Simulation summary

| Crystal | Functional | Remark | log10 k_fwd (s⁻¹ per site, unit coverages) at 200 °C | log10 k_fwd (s⁻¹ per site, unit coverages) at 300 °C | log10 k_fwd (s⁻¹ per site, unit coverages) at 400 °C | log10 of the reverse rate coefficient in s⁻¹ per surface site at 300 °C, for unit coverages of the reacting species |
|---|---|---|---|---|---|---|
| cyclo[CCHCHCHCHCH](ads) + O(ads) → cyclo[CCCHCHCHCH](ads) + OH(ads) on Rh(100) | harmonic transition-state theory on rev-vdW-DF2 | this method missed its lab check on barriers | 4.0 | 5.5 | 6.6 | 5.0 |